{"formula": "Zr₄CoNi₃Ge₄", "sg": "I-42m", "xc": "DFT-r2SCAN", "remark": "doubtful: it includes the strain energy of another functional's geometry", "energy of mixing from ZrCoGe and ZrNiGe in the P4/nmm structure [meV/atom]": 5.458}